First-principles data

We ran derived from perturbation theory for the dielectric response (r²SCAN) on rucklidgeite (PbBi2Te4) (R-3m) and found that its highest principal index of refraction is 5.20 and its ⟨Z*⟩(Bi) is 6.26 e.

We ran DD-r²SCANH with spin-orbit coupling on CuC4N3 (P1) and found that its calculated E_gap is 4.56 eV.

When LiNi2Al4 (I41/amd) is calculated with r²SCAN, the electrical resistivity due to phonon scattering at 300 K in the direction of highest conductivity, calculated with r²SCAN is 6.69 μΩ cm.

When Li4CeGe2 (R-3m) is calculated with r²SCAN+rVV10, the enthalpy of formation is -0.51 eV/atom.

We ran r²SCAN on SrRh2P4 (I4/mmm) and found that its density is 5.38 g/cc and its density of states at the Fermi energy is 0.36 per eV per atom.

When Sr4Ga3GeN2 (Pm) is calculated with r²SCAN+rVV10, the total magnetic moment per atom is 0.00 μB/atom.

When Rb4ZnO3 (P63/mmc) (gap: HSE06, wavelength: 589, thickness: 500) is calculated with an independent-particle absorption spectrum (r²SCAN, shifted to HSE06's gap), the calculated optical absorption edge minus bandgap is 0.01 eV, the 589 nm refractive index is 1.76 and the birefringence at 589 nm is 0.027.

We ran r²SCAN on Zn2HfTiN4 (I-4) and found that its total magnetic moment per atom is 0.00 μB/atom.